First-principles data

HSE predicts that NbNi2Cu3Al2 (space group P3m1) (remark: doubtful: it includes the strain energy of another functional's geometry) has an energy of formation of -0.2 eV per atom. MACE-MPA-0 (machine-learned potential) predicts that CoAl₆Ge₂ (space group P6̄2m) (P6̄2m configuration, 42% heteroatomic pairs) has an energy of formation of 0.0 eV per atom. PET-MAD-S 1.6 (machine-learned potential) predicts that Pd₅Cu₄ (space group I4/mmm) has an energy of formation of -0.1 eV per atom. r²SCAN gives VFe₄AlSi₂ (space group R3̄m) (R3̄m configuration, 50% heteroatomic pairs) an energy of formation of -0.3 eV per atom. r²SCAN predicts that Sc₃Ni₂Hg (space group P4/mmm) has an energy of formation of -0.5 eV per atom. GGA-PBEsol gives CBr₂Te₄ (space group Pna2₁) (remark: doubtful: it includes the strain energy of another functional's geometry) an energy of formation of 0.2 eV per atom. When Li2O (Fm-3m) is measured, the formation enthalpy is -599 kJ/mol (298 K). MACE-MPA-0 (machine-learned potential) gives Li₂O (space group P4₂/mnm) an energy of formation of -1.9 eV per atom. DFT-LDA predicts that Re₄S₂Te₃Se₃ (space group Pm) (remark: doubtful: it includes the strain energy of another functional's geometry) has an energy of formation of -0.2 eV per atom. r²SCAN gives NiAg₂Cu₄ (space group R3m) (remark: doubtful: it includes the strain energy of another functional's geometry) an energy of formation of 0.1 eV per atom. r²SCAN gives UAgP₂ (space group I4/mmm) (remark: doubtful: it includes the strain energy of another functional's geometry) an energy of formation of -0.6 eV per atom. r2SCAN+rVV10+SOC gives C₄H₈N₂S₂ (space group C2/c) an energy of formation of 0.0 eV per atom. OFR2 gives HfRhCuZn (space group I4̄m2) an energy of formation of -0.4 eV per atom. r²SCAN gives Sr2Hf2ZrO8 (space group C2/m) an energy of formation of -3.7 eV per atom. DFT-LDA gives Mn2CoPb (space group F-43m) (remark: doubtful: it includes the strain energy of another functional's geometry) an energy of formation of 0.7 eV per atom. rVV10 gives TaNb₂Se₆H₃ (space group Cm) (Cm configuration, 33% heteroatomic pairs) an energy of formation of -0.7 eV per atom. GGA-PBEsol predicts that In2AgSb (space group P4/mmm) has an energy of formation of 0.1 eV per atom. GGA-PBEsol predicts that NaLi₂Y₃S₆ (space group C2/m) has an energy of formation of -1.9 eV per atom. PET-OMAD-S (machine-learned potential) gives ZrGe₂ (space group P6₂22) an energy of formation of -0.6 eV per atom. GGA-PBEsol gives Ru4FeAl3 (space group P4/mmm) an energy of formation of -0.5 eV per atom. MACE-MPA-0 (machine-learned potential) predicts that Ta₆CrMo₅ (space group Immm) has an energy of formation of -0.2 eV per atom. HSE predicts that MgLi₅ (space group P6̄2m) (remark: doubtful: it includes the strain energy of another functional's geometry) has an energy of formation of 0.0 eV per atom. DFT-LDA gives La₆Co₂Pt (space group P3̄1m) an energy of formation of -0.3 eV per atom. HSE gives La4Au3Pb (space group Pmm2) an energy of formation of -0.8 eV per atom. SevenNet-0 (machine-learned potential) gives TaNbCo₂Si₄ (space group P4̄m2) an energy of formation of -0.4 eV per atom. HSE predicts that Sr₃TiSnO₇ (space group I4mm) has an energy of formation of -2.8 eV per atom. r2SCAN+rVV10 gives Mo₂CrNbN₄ (space group P3̄m1) an energy of formation of -0.7 eV per atom. r²SCAN gives Ti₃Ru₃C₄ (space group P3m1) an energy of formation of -0.1 eV per atom. GGA-PBEsol gives CaTlInPbBr₆ (space group R3) an energy of formation of -1.3 eV per atom. r²SCAN gives Nb2InO6 (space group C2/m) an energy of formation of -2.6 eV per atom. DFT-LDA gives CdZnPbSe₄ (space group I4̄) (remark: doubtful: it includes the strain energy of another functional's geometry) an energy of formation of -0.3 eV per atom. optB86b-vdW predicts that Re₂Sn₂S₇Se (space group P3m1) (remark: doubtful: it includes the strain energy of another functional's geometry) has an energy of formation of -0.3 eV per atom. MACE-MPA-0 (machine-learned potential) predicts that La₂Co₂PbGe₃Si₂ (space group Iba2) has an energy of formation of -0.5 eV per atom.